Calculated properties

Calculations on BaPb14Ti16SnO48 [P4mm] with a switching path (energies and Berry phases in r²SCAN) yield an ideal switching field of 5.1 MV/cm.

With a switching path (energies and Berry phases in r²SCAN+U), we obtain for ZnMnTi2O6 [R3] an ideal switching field of 170.8 MV/cm.

Calculations on NbVO5 [Cc] with a switching path (energies and Berry phases in r²SCAN+U) yield an ideal switching field of 5.2 MV/cm.

Calculations on WSb2O6 [Pmn21] with a switching path (energies and Berry phases in r²SCAN) yield an ideal switching field of 11.4 MV/cm.

With a symmetry test for polarity (on r²SCAN+rVV10's structure), we obtain for RbLi2I2Br [Pnma] an ideal switching field of 0 MV/cm.

Calculations on orthorhombic LaFeO3 [Pnma] with a symmetry test for polarity (on r²SCAN+U's structure) yield an ideal switching field of 0 MV/cm.

Calculations on β-NaFeO2-type lithium iron(III) oxide with a switching path (energies and Berry phases in r²SCAN+U) yield an ideal switching field of 24.0 MV/cm.